Computed values

formula, space group, case, functional, remark, DOS at EF [states/(eV atom)]
Nb3Al, Pm-3n, "unsupported nanowire of diameter 0.86 nm with its axis along [110], made, 24-atom Al6Nb18 repeat unit", PBEsol on rescaled r2SCAN geometries, functionals differ widely on its moments, 1.05
Re, P63/mmc, "unsupported nanowire of diameter 0.65 nm with its axis along [0001], made, 10 atoms per unit cell", DFT-r2SCAN, -, 0.760
Al3Ir, P63/mmc, "self-supporting film (orientation (11-20), thickness 0.85 nm), 4-layer slab", RPBE on rescaled r2SCAN geometries, -, 0.277
NiAl, Pm-3m, "Ru randomly substituted for Ni, 11.8 defects per 100 lattice sites, i.e. 24% of the Ni sublattice", LDA on PBEsol geometries, -, 0.44